DFT results

OH-terminated α-cristobalite SiO2(101) bearing 4.9 single Si–OH groups per square nanometer, C atom (in C4H15HfN2O3Si; bonded to 3 H and N; C-N 1.47 Å; one of 3 alike) of the adsorbed product of the step Hf-O-H* + SiH(NMe2)3 → Hf-O-SiH(NMe2)2* + HNMe2 (earlier: HfCl4 binds at O-H and loses Cl as HCl, then H2O replaces the grafted group's Cl with OH, releasing HCl (three times)), adsorbate coverage of 0.61 per nm²
functional: PBEsol ΔSCF on r²SCAN+rVV10 geometries
remark: its lab check passed, but had no case like this; the product may have lower forms
C 1s XPS binding energy referred to the vacuum level of the surface before adsorption and calibrated to a single measured peak: 291.67 eV